r2SCAN+rVV10 gives a surface Si atom (bonded to H and 2 Si, and to Br of the adsorbate; 1.6 Å below the adsorbate-free surface's top heavy atom) beside reacted Br2 (split into 2 × Br (on Si)) on OH- and H-passivated Si(100)-2×1 (one of each per dimer, OH lining one side of the row and H the other) (surface coverage 0.85 nm⁻²) (remark: the surface is metastable, as it has a lower form; other products may be lower) a d_Si-H of 1.49 Å, a Si–Si bond length of 2.35 Å and a r(Si_surf–Br_ads) of 2.27 Å.
RPBE ΔSCF on r2SCAN+rVV10 geometries predicts that a Ga atom (in Cl2Ga; bonded to 2 Cl, and to 2 Ir of the surface) of reacted GaCl3 (split into Cl2Ga (on Ir) and Cl (on Ir)) on O-covered Ir(111) (0.25 ML, fcc sites, 2×2) (surface coverage 0.98 nm⁻²) (remark: its lab check passed, but had no case like this; its calibration, in a metal, may not carry over; other products may be lower) has a Ga 2p3/2 core-level binding energy (CLBE, Fermi-level reference, aligned to one measured peak) of 1116.74 eV.
harmonic transition-state theory on optB88-vdW//rev-vdW-DF2 predicts that CH3OH* dissociation to CH3O* + H* on CO/Ru(0001) with 9.8 CO species/nm² (cell cross-section 1.02 nm^2) (remark: the same calculation in rev-vdW-DF2 missed its lab check on clean surfaces' barriers; the barrier may be too high, as the path starts above the reactants' lowest state; any barrier to entering the layer is left out) has a log10 of the reactive sticking coefficient at 300 °C, neglecting site blocking by the layer of -3.4.
r2SCAN on r2SCAN+rVV10 geometries predicts that an F atom (in BF2; bonded to B, and to Hf of the surface) of reacted BF3 (split into BF2 (on Hf and O) and F (on Hf)) on clean monoclinic HfO2(001) surface (surface coverage 0.95 nm⁻²) (remark: the surface is metastable, as it has a lower form; other products may be lower) has a net Bader charge of the fluorine atom in the ground state of -0.81 e, a final-state Bader charge of F, including the core-hole charge of -0.03 e and an adsorbate's uptake of Bader electrons in response to core ionisation (overstates the charge transfer) of 0.21.
RPBE//rev-vdW-DF2 predicts that the reaction SiBr(CH3)2* → Si(CH3)2* + Br* on W(110) has a forward barrier Ea,fwd, referenced to the adsorbed reactant of 0.10 eV.
r2SCAN gives antipolar orthorhombic (Pbca) Hf0.5Zr0.5O2 with Ca on 6.25% of the cation sites and compensating vacancies on 3.12% of the O sites (clamped to the polar phase's (001) plane at -2% biaxial strain, in its own lowest orientation, one quasi-random Hf15Zr15Ca2O62 cell) (remark: not checked against measurements) an energy relative to the polar orthorhombic Pca2_1 film of -45.3 meV per formula unit.
r2SCAN gives the Ir(Ti) defect in rutile (titanium(IV) oxide) (defect charge of -1) (remark: such values missed their lab check, which had only other elements) a Ti 2p core-electron binding energy shift ΔCEBE referenced to defect-free bulk (initial-state model, mean of 2 atoms at a distance of 2.9 Å from the defect centre) of -0.17 eV.
PBE0-D3(BJ)//ωB97X-D3(BJ) predicts that the product complex of the gas-phase protolysis Ni(Me-amd)2 + HI → Ni(Me-amd)I + HMe-amd (singlet; HMe-amd: N,N'-dimethylacetamidine, Me-amd: N,N'-dimethylacetamidinate) (remark: not checked against measurements) has a relative enthalpy ΔH at 298 K (isolated reactants taken as zero) of -164.8 kJ mol⁻¹.